DFT results

Compound  Space group  Case  Functional  Remark  Result
ordered Cs<sub>0.5</sub>Rb<sub>0.5</sub>F  P4/mmm, no. 123  -  LDA  -  average volume per atom 19.5 Å^3/atom
ordered Mg<sub>0.5</sub>Cd<sub>0.5</sub>Mn<sub>2</sub>Te<sub>3</sub>  P3m1, no. 156  in the MgCdZn<sub>4</sub>Te<sub>6</sub> lattice  optB88-vdW  -  electronic DOS in a window of about ±0.4 eV centered on the Fermi energy 0.528 states/eV per atom; electron spin polarization in an energy window around E<sub>F</sub> -65.38 %; largest atomic spin magnetic moment 4.221 μ_B
K<sub>3</sub>Na<sub>6</sub>As<sub>2</sub>P  Immm, no. 71  -3% (010) biaxial strain  PET-OMat-S (machine-learned potential)  -  lowest zone-centre optic mode frequency (negative when imaginary) 59.14 1/cm
AsNS2F6  C2/m  -  HISS  -  calculated energy gap 3.63 eV
CuZnAs  P63mc  +2.4% biaxial strain in the (11-20) plane, other dimensions held  HSE06  -  elastic strain energy 9.646 meV atom⁻¹; mean in-plane stress σ<sub>∥</sub> (positive = tensile) 3.341 GPa
TiW<sub>2</sub>Ir  P4<sub>2</sub>/mmc, no. 131  -  PBEsol  -  C33 522.1 GPa; C44 98.91 GPa; Poisson's ratio (Hill) 0.303; speed of sound (longitudinal, polycrystalline) 5.290 km s⁻¹; transverse elastic wave velocity in the polycrystal 2.811 km s⁻¹; Debye temperature from elastic constants 377.1 K
K<sub>2</sub>CdSiSe<sub>4</sub>  I-4, no. 82  -  r2SCAN-L  doubtful  hole eff. mass (directional harmonic avg.) 1.770 m_0
B<sub>2</sub>PSb  P-4m2, no. 115  +2.25% shear deformation between [110] and [001]  LDA  -  calculated energy gap 0.49 eV
CaZr<sub>2</sub>TeO<sub>8</sub>  Cmmm, no. 65  -1.5% (001) biaxial strain  PBEsol  -  elastic strain energy 5.574 meV atom⁻¹; mean in-plane stress σ<sub>∥</sub> (positive = tensile) -4.737 GPa
ordered Sr<sub>0.5</sub>Ca<sub>0.5</sub>O  P4/mmm, no. 123  under 8 GPa  PBEsol  -  lowest zone-centre optic mode frequency (negative when imaginary) 150.4 1/cm; average κ<sub>L</sub> at room temperature 13.54 W/m·K; κ<sub>L</sub> perpendicular to c at room temperature 14.16 W/m·K; c-axis component of the lattice thermal conductivity tensor at room temperature 12.30 W/m·K; mean κ<sub>lat</sub> of the monoisotopic crystal at room temperature 13.70 W/m·K
AgCaAlTe3  P1  -  PBEsol  -  electron effective mass m* 0.18 m_0
RbBrF<sub>2</sub>  P6<sub>3</sub>/mmc, no. 194  -  PBEsol  -  average volume per atom 27.0 Å^3/atom
MgLu<sub>2</sub>GeO<sub>6</sub>  R3, no. 146  +2.4% (0001) biaxial strain  PBEsol  -  elastic strain energy 14.46 meV atom⁻¹; mean in-plane stress σ<sub>∥</sub> (positive = tensile) 8.519 GPa
ordered Cs<sub>0.25</sub>K<sub>0.25</sub>Rb<sub>0.5</sub>MgP  I4mm, no. 107  +1% (100) biaxial strain  r2SCAN  -  lowest zone-centre optic mode frequency (negative when imaginary) 61.24 1/cm; ε<sub>∞</sub> (isotropic average) 5.523; n<sub>avg</sub> (long-wavelength limit, mean over directions) 2.350
NdCuP<sub>2</sub>  I-4m2, no. 119  -  HSE06  -  calculated energy gap 0.00 eV
CuAgB<sub>2</sub>S<sub>4</sub>  I-4, no. 82  +2.4% (100) biaxial strain, out-of-plane dimension fixed  HSE06  without LO-TO splitting  ω<sub>max</sub>(Γ) 646 1/cm